Gd3O4F in R-3m by r²SCAN → formation energy -3.84 eV per atom
SrEuFe4P4 in P4/mmm by r²SCAN → formation energy -0.81 eV per atom
Li2FeGeO4 in Pmn21 by r2SCAN+U → formation energy -2.04 eV per atom
Li4Fe3TiO8 in C2/m by r2SCAN+U → formation energy -2.19 eV per atom
LiNH2 (lithium amide) in Fddd by HSE06 → formation energy -0.53 eV per atom [measured: LiNH2 (I-4): formation enthalpy = -179.6 kJ/mol]
Co2RhPt2 in I4mm by r²SCAN → formation energy -0.10 eV per atom
CsGdAlCl7 in R-3 by r²SCAN → formation energy -2.25 eV per atom
BAsTe3 in Pc by r2SCAN+rVV10 → formation energy 0.24 eV per atom
Y2CuCoO6 in P21/c by r2SCAN+U → formation energy -2.46 eV per atom
Au2SiS4 in I222 by r2SCAN+rVV10 → formation energy -0.30 eV per atom
YPtIn in P-62m by r²SCAN → formation energy -1.13 eV per atom
PdSn in Pnma by PBE → formation energy -0.52 eV per atom